An O atom (bonded to 3 In and 1 Zn; to 2 In, 1 Ga and 1 Zn without the defect; 2.05 Å from the defect) at an O vacancy (charge +2; the missing O was bonded to 3 In; nearest metals In at 2.1 Å, In at 2.2 Å, In at 2.2 Å, Zn at 3.0 Å and In at 3.2 Å) in InGaZnO4 (amorphous) was studied in LAK on r²SCAN geometries (remark: such values missed their lab check; a learned potential made the glass), where its NQCC C_Q for ¹⁷O equals 2.46 MHz.